Simulation summary

[LDA] Sc4Au3Cu (P4/mmm): density of electronic states g(E) within roughly 0.2 eV on either side of the Fermi level = 0.790 states/eV per atom